Computed values

With G0W0@ωB97X-D3(BJ)//ωB97X-D3(BJ), we obtain for gaseous CoCl(tmeda) (name: chloro(tetramethylethylenediamine)cobalt) (remark: not checked against measurements) a binding energy of the occupied level numbered 25 from the HOMO, degenerate sets counted once of 15.8 eV, a binding energy of the occupied level numbered 26 from the HOMO, degenerate sets counted once of 16.3 eV, a binding energy of the occupied level numbered 27 from the HOMO, degenerate sets counted once of 16.9 eV, a binding energy of the occupied level numbered 28 from the HOMO, degenerate sets counted once of 17.5 eV, a binding energy of the occupied level numbered 29 from the HOMO, degenerate sets counted once of 19.7 eV and a binding energy of the occupied level numbered 30 from the HOMO, degenerate sets counted once of 20.9 eV.
Calculations on gaseous Fe(acac) (name: (acetylacetonato)iron) with G0W0@ωB97X-D3(BJ)//ωB97X-D3(BJ) (remark: not checked against measurements; a ground state's spin is unsure) yield a binding energy of the occupied level numbered 25 from the HOMO, degenerate sets counted once of 15.5 eV, a binding energy of the occupied level numbered 26 from the HOMO, degenerate sets counted once of 16.4 eV, a binding energy of the occupied level numbered 27 from the HOMO, degenerate sets counted once of 16.5 eV, a binding energy of the occupied level numbered 28 from the HOMO, degenerate sets counted once of 16.6 eV, a binding energy of the occupied level numbered 29 from the HOMO, degenerate sets counted once of 17.0 eV and a binding energy of the occupied level numbered 30 from the HOMO, degenerate sets counted once of 18.0 eV.
With G0W0@ωB97X-D3(BJ)//ωB97X-D3(BJ), we obtain for gaseous Ru(dmae)2 (name: bis(2-dimethylaminoethoxo)ruthenium) (remark: not checked against measurements; a ground state's spin is unsure) a binding energy of the occupied level numbered 25 from the HOMO, degenerate sets counted once of 14.8 eV, a binding energy of the occupied level numbered 26 from the HOMO, degenerate sets counted once of 15.8 eV, a binding energy of the occupied level numbered 27 from the HOMO, degenerate sets counted once of 16.5 eV, a binding energy of the occupied level numbered 28 from the HOMO, degenerate sets counted once of 19.0 eV, a binding energy of the occupied level numbered 29 from the HOMO, degenerate sets counted once of 20.7 eV and a binding energy of the occupied level numbered 30 from the HOMO, degenerate sets counted once of 23.1 eV.